GeSe glass, reaction Ge-Ge + H2O → Ge-OH + H-Ge of one molecule with one Ge-Ge bond, at one 2.59 Å Ge–Ge bond chosen for both a low-energy transition state and a low-energy product, with the attacked Ge bonded to 2 Se and 1 Ge and the leaving Ge bonded to 3 Se and 1 Ge at 107°, 116° and 122° to the bond / PBE0-D3(BJ) on r²SCAN+rVV10 geometries (remark: not checked against measurements; a learned potential made the glass) / encounter complex energy relative to the infinitely separated molecule and glass: -0.03 eV
Si40C44H60 model of a-SiC:H at 42 at% H, reaction Si-CH3 + H2S → Si-SH + CH4 of one molecule with one Si-CH3 bond, at one 1.89 Å bond picked for a low product, with the attacked Si bonded to 4 C, and the leaving C to 3 H and 1 Si at angles of 104°, 109° and 122° to the bond / r²SCAN+rVV10 (remark: not checked against measurements; the glass is a bond-switching model) / encounter complex energy relative to the infinitely separated molecule and glass: -0.05 eV